Computed values

We ran DFT-PBEsol on a neutral Ir vacancy (next to 2 Co, 8 Ir and 2 Ni) in Ir6CoNi (space group C2/m) (32-atom cell, from the pure elements) and found that its E_f is 2.67 eV. We ran r²SCAN+D3(BJ) on V_Au (q = 0) in orthorhombic AuHS (space group Aem2, orthorhombic) (48-atom simulation cell, with respect to the elemental phases) (remark: doubtful) and found that its E_f is 0.99 eV. We ran DFT-PBEsol on a neutral Au-on-In antisite (4-fold site) in In2CuAu3Sn3 (space group P3m1) (36-atom cell, from the pure elements) (remark: doubtful) and found that its E_f is 0.46 eV. When a neutral Ga-on-Al antisite in CoGa4Al (space group I4/mcm) (24-atom cell, from the pure elements) is calculated with DFT (LDA) (remark: doubtful: it includes the strain energy of another functional's geometry), the E_f is 0.19 eV. We ran r²SCAN+SOC on V_Au (q = 0) in tetragonal Sr₂Pt₃AuSi₄ (space group P4̄m2, tetragonal) (40-atom simulation cell, with respect to the elemental phases) (remark: doubtful: it includes the strain energy of another functional's geometry) and found that its E_f is 1.11 eV. When V_Al (q = 0) (12-fold site) in trigonal NiCuAl₄ (space group P3̄m1, trigonal) (24-atom simulation cell, with respect to the elemental phases) is calculated with DFT-PBEsol, the E_f is 1.33 eV. We ran DFT (r2SCAN) on Cuᵢ (q = 0) in monoclinic Mg₂Zn₄S₅Se (space group Cm, monoclinic) (36-atom simulation cell, with respect to the elemental phases) and found that its E_f is 3.09 eV. When V_Cu (q = 0) in cubic TiIrCuAl (space group F4̄3m, cubic) (32-atom simulation cell, with respect to the elemental phases) is calculated with rev-vdW-DF2 (remark: doubtful: it includes the strain energy of another functional's geometry), the E_f is 0.32 eV. We ran PET-OMat-S (machine-learned potential) on As_P (q = 0) (next to 3 Al and 1 In) in monoclinic ordered In₀.₅Al₀.₅P₀.₃₇₅As₀.₆₂₅ (space group Cm, monoclinic) (32-atom simulation cell, with respect to the elemental phases) and found that its E_f is 0.15 eV. When Nᵢ (q = 0) in tetragonal Pd₁₂NiSn₃ (space group P4/mmm, tetragonal) (32-atom simulation cell, with respect to the elemental phases) is calculated with DFT (r2SCAN), the E_f is 0.75 eV. We ran DFT (r2SCAN) on Hᵢ (q = 0) in tetragonal Ca₂MnNi₄As₃ (space group P4̄m2, tetragonal) (30-atom simulation cell, with respect to the elemental phases) (remark: not the ground state) and found that its E_f is -0.31 eV. We ran hybrid DFT (HSE06) on V_O (q = 0) (site 7 of 8) in triclinic ordered Cd₂Sn₂.₅Ge₀.₅O₈ (space group P1̄, triclinic) (26-atom simulation cell, with respect to the elemental phases) and found that its E_f is 4.37 eV.